Ta$_{2}$W$_{3}$MoC$_{6}$ (Cm) | GGA-PBEsol | mean density of states in a window of roughly ±0.4 eV centred on E$_{F}$: 0.424 states/eV per atom